(2×1)-reconstructed Si(100) surface with one Si–OH and one Si–H per dimer, all Si–OH on the same side of the row, Hf atom (bonded to 4 Br, and to O of the surface) of intact adsorbed HfBr4, surface coverage 0.85 nm⁻² / PBEsol ΔSCF on r2SCAN+rVV10 geometries (remark: not checked against measurements; less sure, as electrons probably drifted into a level that the hole pulls down; less sure for a transition metal in a compound) / core-level Hf 4f7/2 binding-energy shift (relative to Hf bonded to 4 Br in gaseous HfBr4): -2.07 eV
substitutional F at the O site in a-InGaZnO with In:Ga:Zn = 2:1:3, at an O site originally bonded to Ga at 1.84 Å, Zn at 2.00 Å, Ga at 2.15 Å, In at 2.18 Å, Fermi level at the conduction band minimum, against ½F2 and ½O2 / HSE06 (relaxed in HSE06) (remark: a learned potential made the glass; not checked against measurements; one site in one model) / formation energy (charge +1): -0.59 eV / formation energy (charge -1): 0.36 eV
Si27C18O45H54 model of organosilicate glass (SiCOH) with a methyl-to-silicon ratio of 2:3, reaction Si-O + HF → Si-F + H-O of one molecule with one Si-O bond, attack at the Si of one SiO3C1 unit, 1.64 Å bond picked for low saddle-point energy, leaving O shared by 2 Si with a bridging angle of 127° / transition-state theory on r2SCAN+rVV10 (remark: not checked against measurements; the glass is a bond-switching model; no tunnelling or back reaction) / log10 of the prefactor in s⁻¹ (including the zero-point term, 25 °C): 13.1 / log10 of the rate constant in s⁻¹ (once the molecule is beside the bond, 400 °C): 4.7 / log10 of the rate per bond in s⁻¹ (in equilibrium with the gas at 1 bar, 400 °C): 1.0 / log10 of the prefactor in s⁻¹ (including the zero-point term, 400 °C): 12.5 / log10 of the rate constant in s⁻¹ (once the molecule is beside the bond, 900 °C): 7.8 / log10 of the rate per bond in s⁻¹ (in equilibrium with the gas at 1 bar, 900 °C): 2.9
a-InGaZnO4 at a low density of 5.24 g/cm³, In atom (bonded to 5 O; 3.91 Å from the defect) at an O vacancy (charge +2; the missing O was bonded to 1 Ga and 2 Zn; nearest metals Zn at 1.9 Å, Zn at 2.0 Å, Ga at 2.2 Å, Zn at 3.3 Å and Ga at 3.5 Å) / HSE06 on r2SCAN geometries (remark: such values missed their lab check, which had only other elements; a learned potential made the glass) / quadrupole coupling C_Q of ¹¹⁵In: 162 MHz